Simulation summary

* amorphous Ta2O5 film surface with an areal OH density of 4.7/nm², reaction O-[C4H12NSi]* + MoO2Cl2 → O-MoO2Cl* + [C4H12NSi]Cl at a full inhibitor layer of bis(dimethylamino)dimethylsilane (bound by SiMe2(NMe2)2 + H* → SiC4H12N* + C2H7N; 3.1 per nm²), less one molecule per cell,, A = 1.27 nm² per cell: HSE06-D3(BJ)//r2SCAN+rVV10 (remark: not checked against measurements; one patch of a glass that a learned potential made; the slab has a lower form) transition-state energy relative to the separated reactants 0.91 eV, activation energy from the adsorbed state 1.48 eV, ΔE_r for forming the adsorbed products from the non-interacting reactants -0.20 eV, reaction energy from the separated reactants to the separated products -0.15 eV